First-principles data

gaseous Ir(NH2)2, name: diamidoiridium
functional: CCSD(T)//ωB97X-D3(BJ)
remark: not checked against measurements; a ground state's spin is unsure
adiabatic ionization energy: 8.09 eV

gaseous AlH2(nBu), name: butyldihydridoaluminium
functional: r2SCAN-D4//ωB97X-D3(BJ)
adiabatic ionization energy: 8.32 eV